Compound & Space group & System & Method & net magnetic moment μ [μB per atom] \\
\hline
NiSiF6 & P4/mmm & - & rev-vdW-DF2 & 0.15 \\
AlNiCo & F-43m & on the lattice of CoCuAl & r2SCAN meta-GGA & 0.70 \\
Ba2FeTaO6 & P4/mmm & - & r2SCAN meta-GGA & 0.47 \\
Ni3Al2 & P4/mmm & +2.25% biaxial strain in the (001) plane, other dimensions held & DFT (PBE) & 0.02 \\
VCu3KS4 & P-43m & - & revPBE & 0.11 \\
Ni2CuAg & F-43m & on the lattice of Ni2CuSn & DFT (PBEsol) & 0.12 \\
VCrO4 & P-421m & +1.2% biaxial strain in the (100) plane & DFT (PBE) & 0.50 \\
TaVLiO4 & P4322 & - & PBE+U & 0.00 \\
NbVO4 & P-4m2 & at 6 GPa & DFT (PBEsol) & 0.33 \\
Zn6Co11B6 & Pmmm & - & DFT (PBE) & 0.00 \\
ilmenite-type TiMnO3 & - & -1.5% biaxial strain in the (0001) plane & HSE06 hybrid DFT & 0.00 \\
TaCrN2 & P4/mmm & - & DFT (PBEsol) & 0.57 \\